Calculated properties

HSE06 on r2SCAN geometries gives an O atom (neighbours Zn at 2.09 Å (which has 5 O), Zn at 2.14 Å (5 O), In at 2.22 Å (6 O), In at 2.25 Å (5 O); 2.76 Å from the defect) at an O vacancy with one H 3.6 Å away (charge 0; as H on metal; the missing O was bonded to 3 In; the metals nearest to the vacant site are In at 2.0 Å, In at 2.0 Å, In at 2.7 Å, In at 3.4 Å and In at 3.5 Å) in amorphous In-Zn oxide (In:Zn = 2:1) (remark: not checked against measurements; a learned potential made the glass; it may ionize in a larger cell; this form is never the stable one in HSE06) a ¹⁷O isotropic hyperfine coupling constant of -40.3 MHz, a principal ¹⁷O hyperfine coupling constant of smallest magnitude of -31.1 MHz, a principal ¹⁷O HFCC (middle in magnitude) of -31.6 MHz and a ¹⁷O hyperfine principal value (largest in magnitude) of -58.3 MHz.

HSE06 on r2SCAN geometries predicts that an O atom (neighbours Ga at 1.85 Å (which has 4 O), Ga at 1.85 Å (5 O), In at 2.12 Å (3 O); 4.66 Å from the defect) at an O vacancy holding one H (charge 0; as H on metal; the missing O was bonded to 1 In and 2 Ga; nearest metals Ga at 1.8 Å, Ga at 2.0 Å, In at 2.5 Å, In at 2.6 Å and Ga at 3.5 Å) in amorphous phase of In-Ga-Zn-O with 2:3:1 cation stoichiometry (remark: not checked against measurements; a learned potential made the glass; it may ionize in a larger cell; this form is never the stable one in HSE06) has a ¹⁷O isotropic hyperfine coupling constant of -95.0 MHz, a principal ¹⁷O hyperfine coupling constant of smallest magnitude of -86.0 MHz, a principal ¹⁷O HFCC (middle in magnitude) of -87.0 MHz and a ¹⁷O hyperfine principal value (largest in magnitude) of -113 MHz.

LAK on r2SCAN geometries gives an O atom (neighbours Zn at 1.85 Å (which has 3 O), Zn at 1.98 Å (5 O), In at 2.17 Å (4 O); 2.78 Å from the defect) at an O vacancy holding one H (charge 0; as H on metal; the missing O was bonded to 1 In, 1 Ga and 2 Zn; nearest metals Ga at 1.9 Å, Zn at 2.0 Å, Zn at 2.3 Å, In at 2.8 Å and Ga at 3.6 Å) in amorphous phase of In-Ga-Zn-O with 1:3:6 cation stoichiometry (remark: not checked against measurements; a learned potential made the glass; it may ionize in a larger cell; this form is never the stable one in HSE06) a ¹⁷O isotropic hyperfine coupling constant of -71.2 MHz, a principal ¹⁷O hyperfine coupling constant of smallest magnitude of -61.4 MHz, a principal ¹⁷O HFCC (middle in magnitude) of -61.6 MHz and a ¹⁷O hyperfine principal value (largest in magnitude) of -90.8 MHz.